Simulation summary

A Zn atom (bonded to 4 O; 3.48 Å from the defect) (the lower in coupling of 2 such) at an O vacancy with one H 2.8 Å away (charge -1; as H on metal; the missing O was bonded to 1 Ga and 2 Zn; the metals nearest to the vacant site are Zn at 1.5 Å, Ga at 1.6 Å, Zn at 1.9 Å, Zn at 3.2 Å and Zn at 3.5 Å) in amorphous Ga-Zn-O with Ga:Zn = 1:5 was studied in LAK on r2SCAN geometries (remark: such values missed their lab check; a learned potential made the glass; metals trap two of the electrons, and in HSE06 such forms are almost never as stable as charge +1), where its ⁶⁷Zn quadrupolar coupling constant C_Q equals 6.7 MHz.